DFT results

Ga3PSb2 in Imm2 by PET-OMAD-S (machine-learned potential) → heat of formation -0.19 eV atom⁻¹